Simulation summary

We ran r2SCAN+rVV10 on a freestanding HfO$_2$ membrane with (011) faces and 4 cation layers, derived from the polar oIII polymorph (Pca2_1) (P ∥ c, OH⁻(ads) on the P+ face and H⁺(ads) on the P− face, 1 of each per 37 Å² cell) (remark: not checked against measurements) and found that its in-plane surface stress τ in the direction of the 5.22 Å cell vector (positive in tension) is -0.91 N/m, its τ$_⊥$ (surface stress normal to the 5.22 Å cell edge, tension positive) is 3.74 N/m and its magnitude of the shear component of the surface stress along the 5.22 Å axis is 0.12 N/m.